Simulation summary

Calculations on the magnesium aluminum hydride MgAlH5 (C2221, orthorhombic) with r²SCAN yield a magnetic moment per atom of 0.0 μB/atom.
With r²SCAN, we obtain for C15 LaMg2 (Fd-3m, cubic) a density ρ of 3.67 g cm⁻³, an energy above the lowest-energy combination of other phases of -7 meV/atom, a crystal binding energy relative to isolated atoms of 2.60 eV atom⁻¹ and an electronic DOS g(EF) of 0.74 per eV per atom. In experiments on it, the density is 3.677 g/cm³.
With r²SCAN, we obtain for intermetallic ZrPtGa (Pnma, orthorhombic) a cell volume per atom of 17 Å^3/atom.
With r²SCAN, we obtain for a (10-11) slab of intermetallic CaAcNi4 (P63mc, hexagonal) (ISPIN = 1) a surface energy σ of 0.9 J m⁻².
With r²SCAN, we obtain for intermetallic Y3Ni2PdTl3 (P-6, hexagonal) a density ρ of 9.73 g cm⁻³, an energy above the lowest-energy combination of other phases of 14 meV/atom, a crystal binding energy relative to isolated atoms of 4.06 eV atom⁻¹ and an electronic DOS g(EF) of 0.84 per eV per atom.
With r2SCAN+rVV10, we obtain for the (0001) surface of GaZrS2 (R-3m) (another cut) a surface energy σ of 0.4 J m⁻².
Calculations on a (001) slab of intermetallic ThPt2 (I4/mmm, tetragonal) with r²SCAN yield a vacuum work function of 3.6 eV.
Calculations on PtSeS (P3m1) with r2SCAN+D4 yield a magnetic moment per atom of 0.0 μB/atom.
With VASP (PBEsol), we obtain for 4H-SiC, doped with 10^16.1 cm⁻³ Al, grown at 1600 °C with anion share 1 a log₁₀(p/cm⁻³) of 16.02, an acceptor ionisation energy of 0.160 eV, a common logarithm of the solubility per cubic centimeter of 20.13 and a supersaturation Δμ of -1.94 eV.
Calculations on a (001) slab of Na2SnTeO6 (P21/c, monoclinic) with band alignment in G0W0 (on r2SCAN's bands) yield an IP (G0W0) of 7.62 eV and an E_vac − E_CBM (G0W0, most stable face) of 3.83 eV.
Calculations on GaN: GaN with 3 N removed, in charge state +2, structure 4b7682 with our DFT code (PBEsol) yield a relative energy (starting structure = 0) of -0.16 eV.
With r2SCAN+rVV10, we obtain for a (001) slab of tantalum phosphide Ta9P (P4/nmm, tetragonal) a vacuum work function of 5.0 eV.